Simulation summary

## O vacancy with added Cl near the amorphous SiO₂/amorphous InGaZnO₄ interface, distance from interface 1 into the amorphous InGaZnO₄: 1.3 Å
HISS results
remark: one site in one model; a lower structure may be missing; not checked against measurements
energy required to remove the Cl atom to a free atom, with the Fermi level at the VBM of amorphous InGaZnO₄: 0.09 eV
energy released on binding a free Cl atom, with the Fermi level at mid-gap of amorphous InGaZnO₄: 1.87 eV